First-principles data

Crystal & Symmetry & Case & Functional & Volume per atom [A^3/atom] \\
\hline
InPd₁₄CoTh₄ & C2/m, #12 & - & PBEsol & 17.2 \\
CuMoCa₂ & Pmma, #51 & - & r²SCAN & 27.3 \\
InSiPS₂ & P2₁/c, #14 & - & r²SCAN+rVV10 & 24.0 \\
TaVFe2SnSb & P-4m2 & - & r²SCAN & 17.5 \\
Hg₃Se₂ & R3̄m, #166 & - & r²SCAN+rVV10 & 25.8 \\
Mn₄LaSb₁₂ & Im3̄, #204 & - & r²SCAN & 25.8 \\
Ni₆MgLa₈ & R3̄, #148 & ISPIN = 1 & r²SCAN & 25.1 \\
VRuAl₂O₆ & P6₃/mmc, #194 & - & r²SCAN+U & 9.9 \\
MnSrGeO₅ & P2₁2₁2₁, #19 & - & r²SCAN+U & 13.6 \\
La₄O₅ & P3̄m1, #164 & - & r²SCAN & 18.5 \\
AlInSr₂O₅ & P1̄, #2 & - & r²SCAN & 14.1 \\
PtSnO4(CO2) & Pmn21 & - & r²SCAN+rVV10 & 12.0 \\
Pd₂IrFe & I4/mmm, #139 & - & r²SCAN & 14.2 \\
Pt₃CTe & P2/m, #10 & - & r²SCAN+rVV10 & 17.9 \\
Ga₂O₅Se & P1̄, #2 & - & r²SCAN+rVV10 & 11.8 \\
Sn₂InCuSiN₄ & P2₁/c, #14 & - & r²SCAN+rVV10 & 14.8 \\